{"formula": "Sr3Fe2O4Cl2", "sg": "I4/mmm, no. 139", "xc": "HSE06", "electronic part of the relative permittivity (εel)": 3.93, "index of refraction (n)": 1.98, "optical birefringence": 0.054, "normal-incidence reflectance below the band gap": 0.109, "clamped-ion polarisability [Å³ per formula unit]": 21.6}
{"formula": "InGa2N3", "sg": "Cc, no. 9", "xc": "r²SCAN", "largest longitudinal piezoelectric stress constant [C/m²]": 0.57, "max. longitudinal piezo coefficient d [pC/N]": 2.3, "max. shear d coefficient [pC/N]": 4.0, "absolute value of the hydrostatic piezoelectric charge coefficient [pC/N]": 0.2, "maximum g33 over all directions [mV m/N]": 22.1, "maximum k_t² [%]": 1.0}
{"formula": "Cs3(NH3)4F3", "sg": "I-43d, no. 220", "case": "free holes", "xc": "r2SCAN + SOC", "remark": "The holes are so heavy that they may hop rather than move in bands, which the calculation assumes", "Seebeck coefficient at 900 K and a carrier concentration of 1e+18 cm⁻³ [μV K⁻¹]": 838, "Seebeck coefficient at 900 K and a carrier concentration of 1e+19 cm⁻³ [μV K⁻¹]": 639, "Seebeck coefficient at 900 K and a carrier concentration of 1e+20 cm⁻³ [μV K⁻¹]": 440, "Seebeck coefficient at 900 K and a carrier concentration of 1e+21 cm⁻³ [μV K⁻¹]": 240}
{"formula": "AgSb(SO4)2", "sg": "R-3, no. 148", "case": "mobile electrons", "xc": "r2SCAN + SOC", "Seebeck coefficient at 600 K and a carrier concentration of 1e+18 cm⁻³ [μV K⁻¹]": -544, "Seebeck coefficient at 600 K and a carrier concentration of 1e+19 cm⁻³ [μV K⁻¹]": -348, "Seebeck coefficient at 600 K and a carrier concentration of 1e+20 cm⁻³ [μV K⁻¹]": -166, "Seebeck coefficient at 600 K and a carrier concentration of 1e+21 cm⁻³ [μV K⁻¹]": -52}